First-principles data

ZnCd2WN4 [Pc], -0.75% biaxial strain in the (001) plane
functional: PBE0@PBE
computed energy gap: 3.26 eV

rhombohedral Al₄HfZrC₅ [R3m]
functional: PBEsol
formation energy from the elements: -0.43 eV atom⁻¹